Computed values

| formula | symmetry | method | result |
|---|---|---|---|
| Ag2HgSiSe2S2 | Fmm2 | r2SCAN | 44 component of the elastic stiffness tensor in Voigt notation 14.7 GPa; 55 component of the elastic stiffness tensor in Voigt notation 21.4 GPa; 66 component of the elastic stiffness tensor in Voigt notation 9.8 GPa |
| CdSnGe₂Cl₈ | P-1 | r2SCAN+rVV10 | VB1–VB2 splitting 0.63 eV |
| In₇Sn₃ | C2/m | r2SCAN | Fermi-level DOS projected onto In 5s orbitals (per eV per In atom) 0.11; Fermi-level DOS projected onto In 5p orbitals (per eV per In atom) 0.29; Fermi-level DOS projected onto Sn 5s orbitals (per eV per Sn atom) 0.071; Fermi-level DOS projected onto Sn 5p orbitals (per eV per Sn atom) 0.34 |
| Sc₂IBr₂ | C2/m | HSE06 | calculated minimum vertical gap between the valence and conduction bands 1.18 eV; calculated energy gap including spin-orbit interaction 0.95 eV; calculated spin-orbit-corrected direct band-gap energy 1.18 eV |